DFT results

Formula; Space group; Case; Theory; Remark; Site energy (0.9 Å from the fault's middle towards the cation face, in cubic stacking) [eV]; Site energy (1.6 Å from the fault's middle towards the anion face, in cubic stacking) [eV]; Site energy (3.5 Å from the fault's middle towards the cation face, in hexagonal stacking) [eV]; Site energy (4.1 Å from the fault's middle towards the anion face, in cubic stacking) [eV]; Site energy (14.2 Å from the fault's middle towards the anion face, in hexagonal stacking) [eV]
SiC; P63mc; one P atom replacing one C atom at the (5,3)-type triple Shockley SF on (0001), 4H, Zhdanov indices toward the Si-face, defect charge +1, vs. its bulk cubic site on the low-energy side of the polar SF; r2SCAN (VASP); "not checked against measurements; uncertain by about 0.01 eV from the potential step across the fault"; 0.224; 0.165; 0.207; 0.101; 0.012